{"compound": "(Al,Ta)-codoped Hf0.5Zr0.5O2 in the non-polar Pbcn phase, with Al on 6.25% and Ta on 6.25% of cation sites", "system": "film constrained in plane to the (001) net of the polar phase, biaxially strained by 0%, own lowest-energy orientation, alloy modeled by one Hf14Zr14Al2Ta2O64 SQS", "method": "r²SCAN+rVV10", "effective coordination of Ta atoms": 5.8, "average length of bonds to Ta [Å]": 1.992, "effective coordination of O atoms": 2.9, "average length of bonds to O [Å]": 2.081}